First-principles data

When interstitial B in InAl3As4 (space group P-43m) (an ordered alloy) is calculated with HSE06, the B–As nearest-neighbour bond length for charge +3 is 2.20 Å, the B–As nearest-neighbour bond length for charge +1 is 2.00 Å and the B–Al nearest-neighbour bond length for charge -1 is 2.01 Å.